Computed values

Au2ScZr (No. 99) by r2SCAN-L (remark: doubtful: the cell and its end members may not have kept one structure) => energy of mixing from ZrAu and ScAu in the P4/nmm structure 37.78 meV/atom